compound & space group & functional & disagreement between the RPA's formation energy and the functional's [eV per atom] \\
\hline
nitratine (NaNO$_3$) & R-3c, #167 & derived from our DFT code (r2SCAN) and from the RPA on formation and cohesion (on r2SCAN's orbitals) & 0.07 \\
spinel MgAl$_2$S$_4$ & - & derived from our DFT code (r2SCAN) and from the RPA on formation and cohesion (on r2SCAN's orbitals) & 0.11 \\
CuBe2GaS4 & I-4 & derived from our DFT code (r2SCAN) and from the RPA on formation and cohesion (on r2SCAN's orbitals) & 0.08 \\
ScPd2Ge & Fm-3m & derived from our DFT code (r2SCAN) and from the RPA on formation and cohesion (on r2SCAN's orbitals) & 0.03 \\
CoAlS3 & Pnma & derived from our DFT code (r2SCAN) and from the RPA on formation and cohesion (on r2SCAN's orbitals) & 0.01 \\
half-Heusler HfIrAs & F-43m & derived from VASP (r2SCAN) and from the RPA on formation and cohesion (on r2SCAN's orbitals) & 0.11 \\
IrIn2 & Fm-3m & derived from our DFT code (r2SCAN) and from the RPA on formation and cohesion (on r2SCAN's orbitals) & 0.06 \\
Zr$_2$(CN$_2$)N$_2$ & P6$_3$/mmc, #194 & derived from our DFT code (r2SCAN) and from the RPA on formation and cohesion (on r2SCAN's orbitals) & 0.18 \\